First-principles data

At the r2SCAN+rVV10 level, CsPb<sub>2</sub>I<sub>5</sub> (space group Cmmm) (remark: without LO-TO splitting) shows a highest-frequency Γ mode without LO–TO splitting of 111 1/cm.
At the r2SCAN+U level, SrMn(CO3)2 (space group R32) (remark: without LO-TO splitting) shows a highest-frequency Γ mode without LO–TO splitting of 1438 1/cm.
According to PBE0, LuZn<sub>2</sub>Hf<sub>2</sub>F<sub>15</sub> (space group R3c) (remark: without LO-TO splitting) has a highest-frequency Γ mode without LO–TO splitting of 658 1/cm.
According to r2SCANh, In<sub>3</sub>Sn<sub>3</sub>ReSi<sub>2</sub>O<sub>9</sub> (space group R3m) (remark: without LO-TO splitting) has a highest-frequency Γ mode without LO–TO splitting of 882 1/cm.